Computed values

| compound | system | method | remark | effective U of the defect [eV] |
|---|---|---|---|---|
| interstitial O in amorphous InGaZnO4 (cooling rate of 3 × 10¹² K/s) | local structure when q = 0: peroxide unit, one O bound to Ga/In at 1.98/2.13 Å, the other to Zn/In at 2.01/2.23 Å | HSE06 (relaxed in HSE06) | a learned potential made the glass; not checked against measurements, and a related check on crystals missed; one site in one model | -0.26 |